Computed values

trigonal WSTe in #164, P3̄m1 ordering, 15% unlike pairs
functional: SCAN
remark: doubtful: it includes the strain energy of another functional's geometry
ΔE relative to the P3̄m1 ordered structure (10% unlike pairs): 3.659 meV per atom